Simulation summary

[DFT-LDA] monoclinic CuAgGe2P2S2 (Pm): density of electronic states g(E) within roughly 0.4 eV on either side of the Fermi level = 0.157 states/eV per atom
[BEEF-vdW] cubic tantalum gallium antimonide Ta6GaSb (Pm-3), point defect Mo_Ta, 1/24 substitution: density of electronic states g(E) within roughly 0.4 eV on either side of the Fermi level = 0.950 states/eV per atom
[DFT (PBEsol)] hexagonal titanium silicide Ti5Si3 (P63/mcm), point defect Lu_Ti (8-fold site), 1/20 substitution: density of electronic states g(E) within roughly 0.4 eV on either side of the Fermi level = 0.719 states/eV per atom
[DFT (PBEsol)] MgPt4PdSb (P4/mmm), neutral Sb-on-Pd antisite, 28-atom cell: density of electronic states g(E) within roughly 0.4 eV on either side of the Fermi level = 0.332 states/eV per atom
[r2SCAN meta-GGA] cubic La-Co compound LaCo2 (Fd-3m), point defect Ni_Co, 1/16 substitution (remark: doubtful): density of electronic states g(E) within roughly 0.4 eV on either side of the Fermi level = 0.772 states/eV per atom, spin polarization around the Fermi energy = -39.95 %, total spin magnetic moment of the cell = 10.47 Bohr magnetons
[SOGGA11] hcp Ru (P63/mmc), point defect Ag_Ru, 4.17% Ag-doped: density of electronic states g(E) within roughly 0.4 eV on either side of the Fermi level = 0.880 states/eV per atom
[DFT (PBEsol)] Sc3RuPd2 (P4/mmm), neutral Sc-on-Ru antisite, 24-atom cell: density of electronic states g(E) within roughly 0.4 eV on either side of the Fermi level = 0.701 states/eV per atom
[vdW-DF3-opt1] tetragonal In8N3As5 (I-4m2), point defect Te_As (site 2 of 2), 1/10 substitution: density of electronic states g(E) within roughly 0.4 eV on either side of the Fermi level = 0.147 states/eV per atom
[optPBE-vdW] Nb2Pd9Zn (P4/mmm) (remark: doubtful: the average over energy may be far from the value at the Fermi level itself, and can even change the other way): density of electronic states g(E) within roughly 0.4 eV on either side of the Fermi level = 0.617 states/eV per atom
[DFT (PBEsol)] BaAuSn (P63/mmc), Bi substituting for Sn, 1 in 8: density of electronic states g(E) within roughly 0.4 eV on either side of the Fermi level = 0.755 states/eV per atom
[HISS] Pt2Te (P63/mmc): density of electronic states g(E) within roughly 0.4 eV on either side of the Fermi level = 0.344 states/eV per atom
[HSE12s] CaCo2SiGe (I4mm), In substituting for Ge, 20% In: density of electronic states g(E) within roughly 0.4 eV on either side of the Fermi level = 0.230 states/eV per atom